DFT results

Crystal & Space group & Method & Result \\
\hline
Pr2SnSb4 & Immm & r2SCAN meta-GGA & width of the hyperbolic energy window 0.22 eV; CIELAB chroma C*ab 3; L* colour parameter 75; CIELAB a* 3; b* (yellowness/blueness) -2; smallest eigenvalue of the plasma frequency tensor 1.61 eV \\
Cs3NdSb2O6 & P-3m1 & PBEsol, with HSE06's band energies & acoustic-phonon resistivity share ρac/ρ for electrons (nearest 5%) 10 %; momentum relaxation time τm of electrons 2 fs; μe (best axis, full e–ph matrix elements) 4 cm²/Vs; magnitude of the Seebeck coefficient at an electron concentration of 10¹⁸ cm⁻³ in that model 650 μV/K; electron density-of-states effective mass (HSE06) 4.64 m₀; in-plane (basal) mobility of electrons in a uniaxial crystal 4 cm²/Vs \\